crystal, case, method, remark, result
amorphous Ga-Zn oxide (Ga:Zn = 1:5), "Zn atom (with a share of the trapped electrons; neighbours O at 1.97, 2.02 and 2.02 Å; nearest metal Zn at 2.32 Å; 2.17 Å from the defect) at an O vacancy holding one H (charge -1; as H on metal; the missing O was bonded to 5 Zn; nearest metals Zn at 2.0 Å, Zn at 2.0 Å, Zn at 2.2 Å, Zn at 2.4 Å and Zn at 2.5 Å)", HSE06 ΔSCF on r2SCAN geometries, "not checked against measurements; a learned potential made the glass; it may ionize in a larger cell; metals trap two of the electrons, and in HSE06 such forms are almost never as stable as charge +1; without the cell's charged background, about 0.2 eV higher per unit of positive charge", core-electron binding energy shift ΔCEBE of Zn 2p from the Zn mean in the defect-free film -0.79 eV
non-crystalline In-Zn oxide of metal composition In:Zn = 1:2, nearest metal to an H on metal at an O vacancy holding two H (charge 0), r2SCAN ΔSCF, not checked against measurements; a learned potential made the glass; some sites include a lasting rearrangement of the glass, "average Zn 2p chemical shift at 13 zinc sites from the mean zinc binding energy in the defect-free film 0.16 eV; minimum Zn 2p core-level binding-energy shift over 13 Zn sites (relative to the Zn mean in the defect-free film) -0.22 eV; E_b(Zn 2p, highest of 13 Zn sites) − E_b(Zn 2p, defect-free film mean) 0.72 eV; 1-sigma scatter of the Zn 2p core-electron binding energy shift (ΔCEBE) across 13 sites where the atom concerned is zinc 0.23 eV; average Zn 2p binding energy of the 9 sites bonded to 3 O and 1 H minus the average for Zn in the defect-free film 0.23 eV; average Zn 2p binding energy of the 3 sites bonded to 4 O and 1 H minus the average for Zn in the defect-free film 0.10 eV"
amorphous phase of In-Ga-Zn-O with 1:4:1 cation stoichiometry, "Zn atom (with a share of the trapped electrons; neighbours O at 1.96 and 2.06 Å; H at 2.23 Å; nearest metal Ga at 2.41 Å; 1.56 Å from the defect) at an O vacancy holding one H (charge -1; as H on metal; the missing O was bonded to 2 Ga and 1 Zn; nearest metals Zn at 1.6 Å, Ga at 1.7 Å, Ga at 1.9 Å, Ga at 3.2 Å and Ga at 3.2 Å)", r2SCAN ΔSCF, "not checked against measurements; a learned potential made the glass; metals trap two of the electrons, and in HSE06 such forms are almost never as stable as charge +1; without the cell's charged background, about 0.2 eV higher per unit of positive charge", core-electron binding energy shift ΔCEBE of Zn 2p from the Zn mean in the defect-free film 0.40 eV
non-crystalline Ga-Zn oxide of metal composition Ga:Zn = 1:1, "Zn atom (neighbours O at 1.93, 1.98, 2.23 and 2.36 Å; H at 1.69 Å; nearest metal Zn at 2.74 Å; 1.69 Å from the defect) at interstitial H (charge -1; as H on metal; nearest metals Zn at 1.7 Å, Zn at 1.7 Å, Zn at 2.8 Å, Zn at 3.1 Å and Ga at 3.2 Å)", LAK ΔSCF on r2SCAN geometries, "not checked against measurements; a learned potential made the glass; usually not the lowest form at this charge; without the cell's charged background, about 0.2 eV higher per unit of positive charge", core-electron binding energy shift ΔCEBE of Zn 2p from the Zn mean in the defect-free film 0.03 eV